Within DFT (PBEsol), tetragonal CoPtCu (I4mm, tetragonal) is found to have a lowest optical phonon at the zone centre (negative if imaginary) of 141.7 cm⁻¹.
ZrV6Mn2 (C2/m) was studied in SevenNet-l3i5 (machine-learned potential), where its formation energy equals -0.1 eV/atom.
BeAg2I4 (I-42m) was studied in HISS, where its theoretical band gap equals 4.0 eV.
Within rev-vdW-DF2, Au substituting for Te (6-fold site) in Te4O9 (R-3) (1 in 8) is found to have a net spin moment of the cell of 0.999 μB and a largest spin moment on one atom of 0.079 μB.
Within HISS, CsGaBiH (P3m1) is found to have an electron effective mass of 0.04 m_e.
The (100) surface plane of tetragonal Hf2TaSi2 (P4/mbm, tetragonal) (d_slab = 10.2 Å) was studied in PET-OMat-S (machine-learned potential), where its surface energy equals 2.5 J/m2.
Pb substituting for Sn (site 2 of 3) in CaNb6Sn6 (P6/mmm) (1 in 18) was studied in r2SCAN meta-GGA, where its density of states within about 0.4 eV of the Fermi level equals 0.466 states/eV per atom.
A neutral Co-on-Nb antisite in NbCoTe2 (P3m1) (36-atom cell, from the pure elements) was studied in rVV10, where its formation energy equals 2.1 eV.
Within PET-OMat-S (machine-learned potential), the (10-10) surface of RbAgF2 (R-3m) (3.5 Å film) is found to have a surface energy of 0.2 J/m2.
Within vdW-DF-cx, monoclinic Hf3Zr5C2N2 (C2, monoclinic) (remark: doubtful: it includes the strain energy of another functional's geometry) is found to have a formation energy of -1.1 eV/atom.
Within DFT (PBEsol), the (11-20) surface plane of rhombohedral Y2SnN (R-3m, rhombohedral) (d_slab = 5.2 Å) is found to have a density of states within about 0.2 eV of the Fermi level of 0.949 states/eV per atom.
Lu substituting for Pd in L12 PdCu3 (Pm-3m) (1 in 8) was studied in r²SCAN+SOC, where its density of states within about 0.4 eV of the Fermi level equals 0.335 states/eV per atom.
Within r2SCAN meta-GGA, the (11-20) surface plane of trigonal AuAgCuIn (P3m1, trigonal) (d_slab = 4.5 Å) is found to have a surface energy of 0.8 J/m2.
Within DFT (PBEsol), the (110) surface plane of tetragonal Sc5IrIn4 (P4/mmm, tetragonal) (d_slab = 8.9 Å) (remark: doubtful) is found to have a density of states within about 0.2 eV of the Fermi level of 0.852 states/eV per atom.
Within DFT (PBEsol), ZnSnWO6 (P-31c) is found to have a formation energy of -1.8 eV/atom.
Within DFT (PBEsol), a neutral Ga(i) center in monoclinic Ga6Al2N5P3 (Cm, monoclinic) (32-atom simulation cell) is found to have a density of states within about 0.4 eV of the Fermi level of 0.136 states/eV per atom.